tetragonal La<sub>4</sub>Ag<sub>3</sub>Zn (No. 123), at p = 8 GPa by MS-PBEl => average volume per atom 24.1 Å³/atom
W2GaC (P63/mmc), at 4.5 GPa by DFT (r2SCAN) => ΔV/V -1.982 %
monoclinic KLa<sub>2</sub>NbO<sub>6</sub> (No. 12) by hybrid DFT (HSE06) => computed minimum direct band gap 5.321 eV
HfO2 (P42/nmc) by DFT (r2SCAN) => incompressibility 208 GPa [lab value: HfO2 (PbCl2 type, Pnma): bulk modulus 340 GPa]